Calculated properties

Q: What does DFT-HSE06 give for Hf2Mo2CN3 (P4/mmm)?
A: The theoretical electronic band gap is 0.00 eV.

Q: What does GW (G0W0 from r2SCAN) give for ordered Sn0.5Si0.5O2 (Cmmm) (-1.5% biaxial strain in the (001) plane)?
A: The theoretical electronic band gap is 4.98 eV.

Task: estimate the DFT-PBEsol result for CaMg5As4 (P-3m1) (-3% biaxial strain in the (10-10) plane).
Answer: theoretical electronic band gap 0.69 eV

Task: estimate the HSE12 result for LiInP (P-3m1).
Answer: theoretical electronic band gap 1.17 eV

Experimentally, ZrO2 (Fm-3m) has a band gap of 5.8 eV (cubic fluorite, indirect).
Q: What does DFT-HSE06 give for cubic zirconia?
A: The theoretical electronic band gap is 5.00 eV.

Q: What does WC give for Mo6PtAg (Pm-3)?
A: The theoretical electronic band gap is 0.00 eV.

Task: estimate the r2SCAN-L result for Rb2TeCl4I2 (I4/m) (on the lattice of Cs2TeCl4I2).
Answer: theoretical electronic band gap 2.02 eV

Task: estimate the DFT (LDA) result for Cs2Hg3Zr2S8 (P-1).
Answer: theoretical electronic band gap 1.89 eV

Task: estimate the DFT-HSE06 result for Rb2SeCl4IBr (I4mm) (+1.5% shear strain between [100] and [001]).
Answer: theoretical electronic band gap 2.38 eV

Q: What does DFT-HSE06 give for LaAg2Zn (R-3m)?
A: The theoretical electronic band gap is 0.00 eV.

Task: estimate the DFT-HSE06 result for Au3Ag3Al2 (P-62m).
Answer: theoretical electronic band gap 0.00 eV

Q: What does r2SCAN+D4 give for matlockite-type BaFCl (+1.2% shear strain between [001] and [110])?
A: The theoretical electronic band gap is 5.93 eV.

Q: What does HSE06+D3(BJ) give for MgVI3Br (C2/m)?
A: The theoretical electronic band gap is 3.52 eV.

Task: estimate the optB86b-vdW result for ScHfZr2 (Cmmm).
Answer: theoretical electronic band gap 0.00 eV

Q: What does DFT-PBEsol give for PbGeSe2 (P4/nmm)?
A: The theoretical electronic band gap is 0.25 eV.

Q: What does optB88-vdW give for ZrCu3S4 (I-42m)?
A: The theoretical electronic band gap is 0.00 eV.

Task: estimate the DD-PBE0 result for K2TlVSe4 (I-42m) (+2% uniaxial strain along [001]).
Answer: theoretical electronic band gap 2.44 eV

Q: What does LDA+SOC give for IrAu3 (I4/mmm) (on the lattice of IrPt3)?
A: The theoretical electronic band gap is 0.00 eV.

Q: What does DFT-r2SCAN give for Hf2AlN3 (Immm) (on the lattice of Hf2ZrN3)?
A: The theoretical electronic band gap is 0.00 eV.

Q: What does MS2 give for La2Rh (R-3m) (-2.4% biaxial strain in the (0001) plane, other dimensions held)?
A: The theoretical electronic band gap is 0.00 eV.

Q: What does HISS give for LaCuTe (P4/nmm)?
A: The theoretical electronic band gap is 0.00 eV.

Q: What does DFT-HSE06 give for CaZn2WO6 (R3)?
A: The theoretical electronic band gap is 4.41 eV.

Q: What does DFT-HSE06 give for MgCuGa (P-62m)?
A: The theoretical electronic band gap is 0.00 eV.

Task: estimate the HSE12s result for Cs3RbTlBr5 (P1).
Answer: theoretical electronic band gap 4.76 eV